With HSE06, we obtain for Cd1 Cl6 Cs1 Ru1 (space group #5) a calculated E_gap of 2.1 eV.
With r²SCAN, we obtain for B2 Ba1 Hf1 O6 (space group #148) a calculated E_gap of 5.4 eV.
Calculations on Cs3La(N3)6 (space group P-1) with HSE06 yield a calculated E_gap of 5.0 eV.
With HSE06, we obtain for Er2 Hf1 S5 (space group #62) (remark: 4f levels left out) a calculated E_gap of 2.1 eV.
Calculations on Cd1 Fe1 O4 Sn1 (space group #74) with HSE06 yield a calculated E_gap of 0.3 eV.
With r²SCAN, we obtain for Al1 La3 Pt8 (space group #160) a calculated E_gap of 0.0 eV.
With HSE06, we obtain for In1 O1 Sr3 (space group #194) a calculated E_gap of 0.0 eV.
With r²SCAN, we obtain for Dy2 Tl1 (space group #59) (remark: 4f levels left out) a calculated E_gap of 0.0 eV.
With HSE06, we obtain for Ge1 O4 Sr2 (space group #70) a calculated E_gap of 5.2 eV.
With HSE06, we obtain for NH2TeF5 (space group P21) a calculated E_gap of 4.6 eV.
Calculations on Ag1 Cl4 Cs1 Sr1 (space group #11) with HSE06 yield a calculated E_gap of 4.7 eV.
Calculations on C9H20N4 (space group #36) with r²SCAN+rVV10 yield a calculated E_gap of 5.1 eV.
With r²SCAN+rVV10, we obtain for Ag2 Mn1 Se4 Si1 (space group #121) a calculated E_gap of 1.2 eV.
With r²SCAN+rVV10, we obtain for Ho1 Pr1 Se3 (space group #63) (remark: 4f levels left out) a calculated E_gap of 0.7 eV.
Calculations on Bi2 S3 (space group #167) with HSE06 yield a calculated E_gap of 1.5 eV. Experimentally, Bi2 S3 (phase not stated) has a band gap of 1.3 eV (direct, approximate).
With HSE06, we obtain for Bi2 F7 Fr1 (space group #65) a calculated E_gap of 4.9 eV.
Calculations on K2 Te4 Tl1 U1 (space group #10) with HSE06 yield a calculated E_gap of 0.0 eV.
Calculations on Cl1 F3 Rb1 Sb1 (space group #2) with HSE06 yield a calculated E_gap of 5.3 eV.
With r²SCAN, we obtain for Ge1 Mn1 Ni1 Rh1 (space group #119) a calculated E_gap of 0.0 eV.
With HSE06, we obtain for Co1 Mn4 O8 (space group #166) a calculated E_gap of 2.2 eV.
With r²SCAN, we obtain for Al1 Fe4 Sc1 (space group #216) a calculated E_gap of 0.0 eV.
With HSE06, we obtain for Cr1 O5 P1 (space group #62) a calculated E_gap of 3.2 eV.
With HSE06, we obtain for I1 O5 V1 (space group #9) a calculated E_gap of 3.3 eV.
With HSE06, we obtain for Ag3 Cl6 I2 Mn1 (space group #12) a calculated E_gap of 0.0 eV.
With HSE06, we obtain for SrEuH2Br2 (space group P4mm) a calculated E_gap of 2.8 eV.
With HSE06, we obtain for Am1 At1 F1 (space group #129) a calculated E_gap of 2.0 eV.
Calculations on Cl6 In1 K1 Ni1 (space group #149) with HSE06 yield a calculated E_gap of 4.6 eV.
With HSE06, we obtain for B1 Li1 Rb2 S3 (space group #5) a calculated E_gap of 4.1 eV.
With HSE06, we obtain for As1 B1 Ni3 (space group #12) a calculated E_gap of 0.0 eV.
With r²SCAN, we obtain for Cr1 Zn3 (space group #63) a calculated E_gap of 0.0 eV.
Calculations on At6 Cs2 Li1 Yb1 (space group #225) with HSE06 yield a calculated E_gap of 0.5 eV.
Calculations on C1 Cl2 Pa2 (space group #166) with HSE06 yield a calculated E_gap of 0.0 eV.